- iron sesquioxide (Fe2O3), film with its surfaces parallel to the (100) planes, thickness ≈ 10 Å, V substituted for the outermost Fe: r²SCAN maximum local spin moment 3.801 Bohr magnetons
- Ca2Rh4GaSn3 in C222, Pb substituting for Sn (4-fold site), 1 in 9: r²SCAN+rVV10 average DOS within approximately ±0.4 eV of the Fermi level 0.465 states/eV per atom
- MgLa2Pt3Zn4 in C222, #21, substitutional Hg on the Zn site (site 1 of 3), 1 of 12 replaced: r²SCAN unit-cell edge length a 5.787 Å, lattice parameter b 5.787 Å, c lattice constant 11.92 Å, average nearest-neighbor distance at the 8-coordinate dopant site 2.843 Å, per-atom volume change ΔV/V0 1.237 %
- NaScP2S6 in Fdd2, I substituting for S (site 2 of 3), 1 in 24: HSE (remark: doubtful: a label or description may not fit the structure that was computed) average distance from the dopant site to its nearest neighbor 2.882 Å